Calculated properties

tantalum carbide (space group Fm-3m, cubic), freestanding 0.64 nm (111) film, thickness 5 atomic layers, two Ta-terminated surfaces, T = 300 K, I ∥ [10-1] by r²SCAN (remark: not checked against measurements) → ballistic-limit G/W 6.16 G₀/nm, ballistic conductance normalised to cross-sectional area 0.740 ×10¹⁵ S/m², ballistic conductance per unit area relative to bulk 0.689, bulk-normalized conductivity (CRTA, same τ as bulk) 0.353
AlSc (space group Pm-3m, cubic), freestanding 0.95 nm (110) film, 4 atomic layers thick, [1-10] transport direction, T = 300 K by PBEsol on rescaled r2SCAN geometries (remark: not checked against measurements) → width-normalised ballistic conductance for a chemical potential shift of -0.2 eV 3.91 G₀/nm, width-normalised ballistic conductance for a chemical potential shift of -0.1 eV 4.51 G₀/nm, width-normalised ballistic conductance for a chemical potential shift of +0.1 eV 5.00 G₀/nm, width-normalised ballistic conductance for a chemical potential shift of +0.2 eV 5.84 G₀/nm
Pd2Al3 (space group P-3m1), free-standing 2.06 nm thick (0001) film, 20 atomic layers, both faces Al-terminated and cut 1.02 Å above the next Pd layer, 300 K, current along [1-100] by r²SCAN (remark: not checked against measurements) → width-normalised ballistic conductance for a chemical potential shift of -0.2 eV 14.3 G₀/nm, width-normalised ballistic conductance for a chemical potential shift of -0.1 eV 13.7 G₀/nm, width-normalised ballistic conductance for a chemical potential shift of +0.1 eV 13.5 G₀/nm, width-normalised ballistic conductance for a chemical potential shift of +0.2 eV 13.5 G₀/nm
zirconium trialuminide (space group I4/mmm, tetragonal), freestanding 1.08 nm (001) film, D0_23, 7-layer slab, both surfaces Al-terminated, cut 2.14 Å above the underlying Al/Zr layer, T = 300 K, transport along [010] by RPBE on rescaled r2SCAN geometries (remark: not checked against measurements) → width-normalised ballistic conductance for a chemical potential shift of -0.2 eV 8.39 G₀/nm, width-normalised ballistic conductance for a chemical potential shift of -0.1 eV 8.55 G₀/nm, width-normalised ballistic conductance for a chemical potential shift of +0.1 eV 7.18 G₀/nm, width-normalised ballistic conductance for a chemical potential shift of +0.2 eV 7.20 G₀/nm
RhSi (space group Pnma), free-standing 0.77 nm thick (010) film, 5 atomic layers, 300 K, current along [001] by r²SCAN (remark: not checked against measurements; magnetic here, unlike the bulk, perhaps spuriously; functionals differ widely on its moments) → ballistic-limit G/W 2.37 G₀/nm, ballistic conductance normalised to cross-sectional area 0.237 ×10¹⁵ S/m², ballistic conductance per unit area relative to bulk 0.992, bulk-normalized conductivity (CRTA, same τ as bulk) 0.783, percentage of ballistic conductance carried by majority-spin electrons 48 %
tantalum nitride (space group Fm-3m, cubic), freestanding 1.14 nm (111) film, thickness 9 atomic layers, two Ta-terminated surfaces, T = 300 K, I ∥ [1-21] by RPBE on rescaled r2SCAN geometries (remark: not checked against measurements) → width-normalised ballistic conductance for a chemical potential shift of -0.2 eV 12.0 G₀/nm, width-normalised ballistic conductance for a chemical potential shift of -0.1 eV 13.6 G₀/nm, width-normalised ballistic conductance for a chemical potential shift of +0.1 eV 13.9 G₀/nm, width-normalised ballistic conductance for a chemical potential shift of +0.2 eV 14.4 G₀/nm
Al<sub>3</sub>Os<sub>2</sub> (space group I4/mmm, tetragonal), freestanding 0.44 nm (110) film, 2 atomic layers thick, [1-1-1] transport direction, T = 300 K by r²SCAN (remark: not checked against measurements) → width-normalised ballistic conductance for a chemical potential shift of -0.2 eV 2.70 G₀/nm, width-normalised ballistic conductance for a chemical potential shift of -0.1 eV 2.79 G₀/nm, width-normalised ballistic conductance for a chemical potential shift of +0.1 eV 1.84 G₀/nm, width-normalised ballistic conductance for a chemical potential shift of +0.2 eV 1.55 G₀/nm
niobium (space group Im-3m, cubic), freestanding 0.7 nm (110) film, 3 atomic layers thick, top surface covered by an ordered fluorine overlayer at 6.4 atoms nm⁻², T = 300 K, current ∥ [001] by r²SCAN (remark: not checked against measurements) → width-normalised ballistic conductance for a chemical potential shift of -0.2 eV 12.6 G₀/nm, width-normalised ballistic conductance for a chemical potential shift of -0.1 eV 12.4 G₀/nm, width-normalised ballistic conductance for a chemical potential shift of +0.1 eV 11.7 G₀/nm, width-normalised ballistic conductance for a chemical potential shift of +0.2 eV 11.7 G₀/nm
ditantalum silicide (space group I4/mcm, tetragonal), freestanding 0.78 nm (101) film, 12 atomic planes, Ta termination top and bottom, bulk-truncated d<sub>12</sub>(Ta–Si) = 0.34 Å, 300 K, I ∥ [1-1-1] by RPBE on rescaled r2SCAN geometries (remark: not checked against measurements) → ballistic-limit G/W 4.25 G₀/nm, ballistic conductance normalised to cross-sectional area 0.417 ×10¹⁵ S/m², ballistic conductance per unit area relative to bulk 0.941, bulk-normalized conductivity (CRTA, same τ as bulk) 0.489
NbP (space group I41md), free-standing 1.09 nm thick (112) film, 10 atomic layers, unlike faces with the top one Nb-terminated, with 3.4 Cl atoms/nm² adsorbed in an ordered layer on the top face, 300 K, current along [11-1] by RPBE on rescaled r2SCAN geometries (remark: not checked against measurements; functionals differ widely on its moments) → width-normalised ballistic conductance for a chemical potential shift of -0.2 eV 1.91 G₀/nm, width-normalised ballistic conductance for a chemical potential shift of -0.1 eV 2.21 G₀/nm, width-normalised ballistic conductance for a chemical potential shift of +0.1 eV 2.31 G₀/nm, width-normalised ballistic conductance for a chemical potential shift of +0.2 eV 2.96 G₀/nm
platinum dialuminide (space group Fm-3m, cubic), freestanding 1.67 nm (100) film, thickness 11 atomic layers, two Al-terminated surfaces, T = 300 K, I ∥ [001] by PBEsol on rescaled r2SCAN geometries (remark: not checked against measurements) → ballistic-limit G/W 17.0 G₀/nm, ballistic conductance normalised to cross-sectional area 0.790 ×10¹⁵ S/m², ballistic conductance per unit area relative to bulk 0.857, bulk-normalized conductivity (CRTA, same τ as bulk) 0.780
molybdenum disilicide (space group I4/mmm, tetragonal), freestanding 1.13 nm (110) film, 5 atomic layers thick, top surface covered by an ordered chlorine overlayer at 5.6 atoms nm⁻², T = 300 K, current ∥ [1-10] by PBEsol on rescaled r2SCAN geometries (remark: not checked against measurements) → ballistic-limit G/W 5.75 G₀/nm, ballistic conductance normalised to cross-sectional area 0.394 ×10¹⁵ S/m², ballistic conductance per unit area relative to bulk 3.24, bulk-normalized conductivity (CRTA, same τ as bulk) 2.00, ballistic conductance relative to the clean film along the same crystal direction 0.969
cobalt monosilicide (space group P2<sub>1</sub>3, cubic), freestanding 1.75 nm (100) film, 32 atomic planes, top and bottom Co/Si-terminated and truncated 0.87 Å above the next Co/Si plane, ordered N adatoms on the top face at a coverage of 5.2 nm⁻², 300 K, in-plane transport along the better-conducting <100> axis by PBEsol on rescaled r2SCAN geometries (remark: not checked against measurements; functionals differ widely on its moments) → ballistic-limit G/W 4.26 G₀/nm, ballistic conductance normalised to cross-sectional area 0.188 ×10¹⁵ S/m², ballistic conductance per unit area relative to bulk 2.49, bulk-normalized conductivity (CRTA, same τ as bulk) 1.97, percentage of ballistic conductance carried by majority-spin electrons 49 %, ballistic conductance relative to the clean film along the same crystal direction 0.749
HfAl<sub>3</sub> (space group I4/mmm, tetragonal), freestanding 1.11 nm (001) film, D0_22, 5-layer slab with Al termination on both sides, T = 300 K, transport along [010] by r²SCAN (remark: not checked against measurements) → ballistic-limit G/W 6.60 G₀/nm, ballistic conductance normalised to cross-sectional area 0.462 ×10¹⁵ S/m², ballistic conductance per unit area relative to bulk 0.887, bulk-normalized conductivity (CRTA, same τ as bulk) 0.672
W2N (space group I41/amd), free-standing 0.21 nm thick (100) film, 1 atomic layer, 300 K, current along [010] by PBEsol on rescaled r2SCAN geometries (remark: not checked against measurements) → ballistic-limit G/W 2.65 G₀/nm, ballistic conductance normalised to cross-sectional area 0.961 ×10¹⁵ S/m², ballistic conductance per unit area relative to bulk 1.05, bulk-normalized conductivity (CRTA, same τ as bulk) 0.696, proportion of the ballistic conductance G<sub>bal</sub> in the spin channel with the higher transmission 50 %
titanium nitride (space group Fm-3m, cubic), freestanding 5.08 nm (100) film, 24 atomic layers thick, [011] transport direction, T = 300 K by RPBE on rescaled r2SCAN geometries (remark: not checked against measurements) → ballistic-limit G/W 78.8 G₀/nm, ballistic conductance normalised to cross-sectional area 1.19 ×10¹⁵ S/m², ballistic conductance per unit area relative to bulk 0.968, bulk-normalized conductivity (CRTA, same τ as bulk) 0.928